First-principles data

## InGaZnO4 (amorphous), O atom (bonded to 2 In, 1 Ga and 1 Zn; 3.49 Å from the defect) at interstitial H (charge -1; as a hydroxyl; nearest metals Ga at 2.5 Å, In at 2.6 Å, Zn at 2.8 Å, Zn at 2.9 Å and In at 3.1 Å)
LAK on r2SCAN geometries results
remark: such values missed their lab check; a learned potential made the glass; it may ionize in a larger cell; metals trap two of the electrons, and in HSE06 such forms are almost never as stable as charge +1
¹⁷O quadrupolar coupling constant C_Q: -2.02 MHz

## α-quartz SiO2 [P3_221, no. 154], V_Si–V_O complex, charge -1, spin 1/2, about C1 symmetry, nucleus: O with 2 Si at 1.60 to 1.65 Å, 2.7 Å from the atom with the most spin
hybrid DFT (HSE06) results
isotropic ¹⁷O hyperfine constant A_iso: -5.69 MHz
¹⁷O axial hyperfine parameter b with A∥ = a + 2b: -1.72 MHz
C_Q(¹⁷O): -5.69 MHz
EFG asymmetry parameter η: 0.13
local spin population from Voronoi analysis: 0.009 electrons
site-projected net spin of s character (PAW sphere): 0.001 electrons